- La8Zn2Al [C2/m, monoclinic]: r²SCAN nearest neighbours (La–Zn) 3.16 Å, nearest neighbours (La–Al) 3.22 Å
- LaYNi2Ga2 [P-3m1, trigonal]: r²SCAN nearest neighbours (Ni–Ga) 2.46 Å, nearest neighbours (Y–Ni) 2.98 Å, nearest neighbours (La–Ga) 3.23 Å
- Sr8Mg [I4/mmm, tetragonal]: r²SCAN nearest neighbours (Sr–Mg) 4.02 Å, nearest neighbours (Sr–Sr) 4.02 Å
- SrIn2Sn2 [P-3m1, trigonal]: r²SCAN nearest neighbours (In–Sn) 2.91 Å, nearest neighbours (Sr–Sn) 3.41 Å
- Pd3BiSb2 [Cmcm]: r²SCAN nearest neighbours (Pd–Sb) 2.73 Å, nearest neighbours (Pd–Bi) 2.84 Å
- C7NClF4 [Pca21]: r2SCAN+rVV10 nearest neighbours (C–N) 1.16 Å, nearest neighbours (C–F) 1.33 Å, nearest neighbours (C–C) 1.38 Å, nearest neighbours (C–Cl) 1.70 Å
- BaCa(BO3)F [Cm, monoclinic]: r²SCAN nearest neighbours (B–O) 1.38 Å, nearest neighbours (Ca–F) 2.20 Å, nearest neighbours (Ba–O) 2.68 Å, nearest neighbours (Ba–F) 2.72 Å
- Hf2Ni3Al [P63/mmc]: r²SCAN nearest neighbours (Ni–Al) 2.45 Å, nearest neighbours (Ni–Ni) 2.45 Å, nearest neighbours (Hf–Ni) 2.80 Å
- CsTbTe2 [P63/mmc, hexagonal]: r2SCAN+rVV10 nearest neighbours (Tb–Te) 3.11 Å, nearest neighbours (Cs–Te) 3.76 Å
- Ca3LaPt8 [R3m, rhombohedral]: r²SCAN nearest neighbours (Pt–Pt) 2.71 Å, nearest neighbours (Ca–Pt) 3.11 Å, nearest neighbours (La–Pt) 3.19 Å
- Cs5Au3F [I4/mcm]: r²SCAN nearest neighbours (Cs–F) 2.79 Å, nearest neighbours (Au–Au) 2.89 Å, nearest neighbours (Cs–Au) 3.68 Å
- K4LaNp3O12 [Im-3m, cubic]: r²SCAN nearest neighbours (Np–O) 1.97 Å, nearest neighbours (La–O) 2.36 Å, nearest neighbours (K–O) 3.06 Å